DFT results

AM05 run on Ga3SnCN3 in Pm (remark: doubtful) finished: long-wavelength index of refraction (isotropic average) = 2.680
PBEsol run on Sc2S2Se in Immm finished: long-wavelength index of refraction (isotropic average) = 3.048
PBEsol run on B3PAsSb in P3m1 finished: long-wavelength index of refraction (isotropic average) = 3.217
PBEsol run on CdAlPSe in R3m finished: long-wavelength index of refraction (isotropic average) = 2.833
PBEsol run on Ca2BaTe3 in P-3m1 finished: long-wavelength index of refraction (isotropic average) = 2.607, birefringence (ne − no) = 0.026
PBEsol run on SrMgSF2 in P4mm finished: long-wavelength index of refraction (isotropic average) = 1.821, birefringence (ne − no) = -0.134
PBEsol run on GaNbO4 in I4_1md finished: long-wavelength index of refraction (isotropic average) = 2.399
r²SCAN run on MgV2O6 in C2/m, -1.6% biaxial strain in the (001) plane finished: long-wavelength index of refraction (isotropic average) = 1.981
PBEsol run on ordered CdIn0.5Ga1.5O4 in R-3m finished: long-wavelength index of refraction (isotropic average) = 2.189
PBEsol run on Mg4SSe2Te in P-4m2 finished: long-wavelength index of refraction (isotropic average) = 2.213, birefringence (ne − no) = 0.002
PBEsol run on GaAl2BN4 in I-42m, at 6 GPa finished: long-wavelength index of refraction (isotropic average) = 2.272, birefringence (ne − no) = -0.049
PBEsol run on Ga2SSe2 in Imm2 finished: long-wavelength index of refraction (isotropic average) = 2.739
PBEsol run on Ba2CuO2I in R-3m finished: long-wavelength index of refraction (isotropic average) = 2.052, birefringence (ne − no) = -0.043
PBEsol run on Mg4HgO5 in I4/m finished: long-wavelength index of refraction (isotropic average) = 2.154, birefringence (ne − no) = 0.238
PBEsol run on ordered AlP0.4As0.6 in R3m finished: long-wavelength index of refraction (isotropic average) = 3.000, birefringence (ne − no) = 0.000
PBEsol run on Pb2HfZrO6 in R3 finished: long-wavelength index of refraction (isotropic average) = 2.272